We ran SevenNet-l3i5 (machine-learned potential) on Sn3Be2Se3Te2 (R3m) (at 4 GPa) and found that its V/N is 23.7 Å^3/atom.